DFT results

According to HSE06, a Ce substitutional on Ta (CeTa) in orthorhombic SrBi₂Ta₂O₉ [Cmc2₁, #36] has a distance from the Ce atom to its nearest neighbour, O (charge +1) of 2.11 Å, a displacement of the Ce atom from the lattice site (charge +1) of 0.24 Å, a distance from the Ce atom to its nearest neighbour, O (charge -1) of 2.09 Å and a displacement of the Ce atom from the lattice site (charge -1) of 0.13 Å.